Ra2ScPtO6 (space group Fm-3m, cubic), substitutional Cl impurity at the O site, 1 in 24; DFT-r2SCAN; substitution energy 1.26 eV
Mo2Ga2C (space group P63/mmc, hexagonal), substitutional As impurity at the Ga site, 1 in 16; DFT-PBEsol (remark: doubtful); substitution energy -0.07 eV
MgHg3Se2Te2 (space group Pmm2), P substituting for Se (next to 4 Hg), 1 in 8; mBEEF; substitution energy 1.27 eV
Hf2Te3 (space group R-3), Se substituting for Te, 1 in 18; DFT-PBEsol; substitution energy -0.70 eV
InSb-IV (space group Cmcm, orthorhombic), substitutional Ge impurity at the Sb site (6-fold site), 1 in 12; DFT-HSE06 (remark: doubtful); substitution energy 0.71 eV
gahnite (ZnAl2O4), substitutional S impurity at the O site, 1 in 16; MACE-MPA-0 (machine-learned potential); substitution energy 4.43 eV
Ta4AlGe (space group I422, tetragonal), substitutional Bi impurity at the Ge site, 1 in 4; DFT-HSE06; substitution energy 3.54 eV
Y5Ge3 (space group P63/mcm, hexagonal), substitutional Ca impurity at the Y site (8-fold site), 1 in 20; DFT-r2SCAN; substitution energy 0.32 eV
Sr3Pt7Zn2 (space group C2/m, monoclinic), substitutional Ga impurity at the Zn site, 1 in 6; r²SCAN+rVV10; substitution energy -0.43 eV
C15 TaCo2 (space group Fd-3m, cubic), substitutional Ti impurity at the Co site, 1 in 16; MACE-MPA-0 (machine-learned potential); substitution energy -0.17 eV
Cs2MnF5 (space group P4/mmm, tetragonal), substitutional Mg impurity at the Mn site, 1 in 4; r²SCAN+rVV10 (remark: not the ground state); substitution energy -1.63 eV
stannite Cu2CdGeSe4, substitutional Rh impurity at the Cd site, 1 in 5; MACE-MPA-0+D3(BJ) (machine-learned potential); substitution energy 1.36 eV
NbS (space group P3m1, trigonal), substitutional Ce impurity at the Nb site, 1 in 18; DFT-r2SCAN (remark: doubtful: it includes the strain energy of another functional's geometry); substitution energy -0.51 eV
Ni2As (space group Fm-3m, cubic), substitutional Fe impurity at the Ni site, 1 in 16; mBEEF (remark: doubtful: it includes the strain energy of another functional's geometry); substitution energy 0.21 eV
YB6 (space group Pm-3m, cubic), substitutional K impurity at the Y site, 1 in 4; SevenNet-l3i5 (machine-learned potential); substitution energy 1.66 eV
YCr2O6 (space group P-31m, trigonal), substitutional Ti impurity at the Cr site, 1 in 6; SCAN+rVV10 (remark: doubtful: it includes the strain energy of another functional's geometry); substitution energy -3.61 eV
Mg3Zr2 (space group R-3m, rhombohedral), substitutional Nb impurity at the Zr site, 1 in 14; DFT-r2SCAN; substitution energy 0.64 eV
V4Co5Sb5 (space group I-4, tetragonal), substitutional Zr impurity at the vanadium site, 1 in 8; DFT-PBEsol; substitution energy -0.46 eV
Ba2Bi2O7 (space group Imma), Ge substituting for Bi (site 1 of 2), 1 in 8; DFT-HSE06; substitution energy 0.40 eV
LaZnGa3 (space group I4mm, tetragonal), substitutional Ge impurity at the Ga site (5-fold site), 1 in 15; WC (remark: doubtful: it includes the strain energy of another functional's geometry); substitution energy 0.29 eV
RbBeCl3 (space group C2/m), F substituting for Cl (4-fold site), 1 in 18; r²SCAN+SOC (remark: doubtful: it includes the strain energy of another functional's geometry); substitution energy -2.08 eV
NbW2C3 (space group P-6m2, hexagonal), substitutional N impurity at the C site (next to 6 W), 1 in 12; N12; substitution energy -1.12 eV
Sr2Rh4CuSb3 (space group C222), Pt substituting for Rh (site 1 of 3), 1 in 12; DFT-PBEsol; substitution energy 0.10 eV
Nb5Se4 (space group I4/m, tetragonal), substitutional Cl impurity at the Se site, 1 in 12; DFT (LDA) (remark: doubtful: it includes the strain energy of another functional's geometry); substitution energy 0.52 eV